## breithauptite (NiSb) [P63/mmc]
DFT-PBE results
density of states within about 0.2 eV of the Fermi level: 0.543 states/eV per atom

## Zr3Mo3GaSn [R3], at 3 GPa
DFT-PBEsol results
density of states within about 0.2 eV of the Fermi level: 1.100 states/eV per atom

## Sb2GaP2As [P3m1, no. 156]
WC results
density of states within about 0.2 eV of the Fermi level: 0.228 states/eV per atom

## SrZnOsO4 [I4mm]
AM05 results
density of states within about 0.2 eV of the Fermi level: 0.427 states/eV per atom

## Co6TaGeSi [P-6, no. 174], FM
revTPSS results
density of states within about 0.2 eV of the Fermi level: 1.047 states/eV per atom
spin polarisation near the Fermi level: -42.10 %
largest spin moment on one atom: 0.725 μB

## Mn-Fe compound MnFe3 [C2/m, no. 12]
DFT-PBE results
remark: doubtful
density of states within about 0.2 eV of the Fermi level: 1.365 states/eV per atom
mean Fermi velocity: 2.483 10⁵ m/s
spin polarisation near the Fermi level: 10.70 %
largest spin moment on one atom: 1.872 μB

## HfTi3Si4 [Pmm2]
DFT-PBE results
density of states within about 0.2 eV of the Fermi level: 0.550 states/eV per atom

## NbZrS2Te2, ultrathin sheet, under an in-plane biaxial strain of -1.2%
DFT-r2SCAN results
density of states within about 0.2 eV of the Fermi level: 0.562 states/eV per atom
energy relative to the unstrained cell: 2.974 meV/atom
mean in-plane stress, positive in tension: -0.983 N/m

## Mn-Ni-Au-Bi compound Mn2NiAuBi2 [R3m, no. 160]
LAK results
density of states within about 0.2 eV of the Fermi level: 0.198 states/eV per atom
spin polarisation near the Fermi level: 65.98 %
largest spin moment on one atom: 4.296 μB

## Ca2AuInO4 (calcium gold indium oxide) [P4/mmm, no. 123], in the Ca2AuGaO4 lattice
RPBE results
density of states within about 0.2 eV of the Fermi level: 0.155 states/eV per atom

## ZrAs [P63/mmc], started as wurtzite
DFT-PBE results
density of states within about 0.2 eV of the Fermi level: 0.730 states/eV per atom
mean Fermi velocity: 4.249 10⁵ m/s
energy relative to the P63/mmc structure: 312.1 meV/atom

## Zr2TaNbN4 (zirconium tantalum niobium nitride) [Pmm2, no. 25]
DFT (LDA) results
density of states within about 0.2 eV of the Fermi level: 0.327 states/eV per atom

## TiWGe2Si2 [C2, no. 5]
rSCAN results
density of states within about 0.2 eV of the Fermi level: 0.310 states/eV per atom

## Ta-Al compound Ta3Al5 [Pmmm, no. 47]
SCAN results
density of states within about 0.2 eV of the Fermi level: 0.464 states/eV per atom

## Pt-Fe compound PtFe [Pm-3m, no. 221]
DFT-r2SCAN results
remark: not the ground state
density of states within about 0.2 eV of the Fermi level: 1.106 states/eV per atom
mean Fermi velocity: 3.711 10⁵ m/s
spin polarisation near the Fermi level: -72.58 %
elastic constant C11: 110.1 GPa
elastic constant C12: 248.2 GPa
elastic constant C44: -38.56 GPa

## Ti3VC2N2 [Cm, no. 8], -1.2% biaxial strain parallel to (001)
DFT-PBEsol results
density of states within about 0.2 eV of the Fermi level: 0.408 states/eV per atom
energy relative to the unstrained cell: 5.718 meV/atom
mean in-plane stress, positive in tension: -8.192 GPa

## LaCo2C2 [I4/mmm]
DFT-PBEsol results
density of states within about 0.2 eV of the Fermi level: 0.488 states/eV per atom

## VTaSi2 (vanadium tantalum silicide) [Cmmm, no. 65], in the HfTaSi2 lattice
DFT (LDA) results
remark: doubtful
density of states within about 0.2 eV of the Fermi level: 0.742 states/eV per atom

## Hf2CN [R-3m], +1% biaxial strain in the (0001) plane, other dimensions held
DFT-PBEsol results
density of states within about 0.2 eV of the Fermi level: 0.223 states/eV per atom
mean Fermi velocity: 8.994 10⁵ m/s
mean in-plane stress, positive in tension: 6.409 GPa

## ScTe (scandium telluride) [P63/mmc, no. 194], under uniaxial strain of +2% in the [0001] direction
DFT-r2SCAN results
remark: doubtful: the average over energy may be far from the value at the Fermi level itself, and can even change the other way
density of states within about 0.2 eV of the Fermi level: 0.635 states/eV per atom

## Hf-V-Mn-Os compound HfVMnOs [F-43m, no. 216]
PBE+rVV10L results
remark: doubtful
density of states within about 0.2 eV of the Fermi level: 0.267 states/eV per atom

## MoReSe4 [P-6m2]
DFT-PBE results
density of states within about 0.2 eV of the Fermi level: 0.590 states/eV per atom
spin polarisation near the Fermi level: 7.47 %
largest spin moment on one atom: 0.213 μB

## NbO2 (niobium oxide) [I41/amd, no. 141], at a pressure of 3 GPa
DFT-r2SCAN results
density of states within about 0.2 eV of the Fermi level: 0.235 states/eV per atom

## MoReS4 [P-6m2], at 2 GPa
r2SCAN+rVV10 results
density of states within about 0.2 eV of the Fermi level: 0.501 states/eV per atom

## Al-W compound AlW2 [Fmmm, no. 69]
revPBE results
density of states within about 0.2 eV of the Fermi level: 0.530 states/eV per atom
mean Fermi velocity: 5.623 10⁵ m/s

## Ti2NbN3 (titanium niobium nitride) [I4/mmm, no. 139]
optB88-vdW results
density of states within about 0.2 eV of the Fermi level: 0.444 states/eV per atom

## TiSe2 (titanium selenide) [P-3m1, no. 164], in the SnSe2 lattice
DFT (LDA) results
remark: doubtful
density of states within about 0.2 eV of the Fermi level: 0.368 states/eV per atom

## PbSnTe2 (lead tin telluride) [Pmma, no. 51], +0.5% biaxial strain parallel to (001)
LAK results
remark: doubtful
density of states within about 0.2 eV of the Fermi level: 0.062 states/eV per atom

## Ge2SiC [P-4m2, no. 115], under biaxial strain of +2% in the (100) plane, other dimensions fixed
GFN1-xTB (tight binding) results
density of states within about 0.2 eV of the Fermi level: 0.101 states/eV per atom
energy relative to the unstrained cell: 9.793 meV/atom
mean in-plane stress, positive in tension: 4.209 GPa

## NbZrN2 (niobium zirconium nitride) [P4/mmm, no. 123], in the HfZrN2 lattice
WC results
remark: doubtful: the k-mesh, or the interpolation on it, may be too coarse
density of states within about 0.2 eV of the Fermi level: 0.471 states/eV per atom
mean Fermi velocity: 7.852 10⁵ m/s

## Ta4MoWCo2 [P4/mmm], +2.25% biaxial strain in the (110) plane, other dimensions held
DFT-PBE results
density of states within about 0.2 eV of the Fermi level: 0.604 states/eV per atom
spin polarisation near the Fermi level: 55.90 %
largest spin moment on one atom: 1.162 μB
energy relative to the unstrained cell: 23.39 meV/atom
mean in-plane stress, positive in tension: 10.21 GPa

## Co-Ni compound CoNi3 [R-3m, no. 166]
DFT (LDA) results
density of states within about 0.2 eV of the Fermi level: 1.278 states/eV per atom
mean Fermi velocity: 2.810 10⁵ m/s
spin polarisation near the Fermi level: -72.55 %
largest spin moment on one atom: 1.575 μB
measured: CoNi3 (Fm-3m): ordered moment 1.9 μB (for Co, neutron diffraction)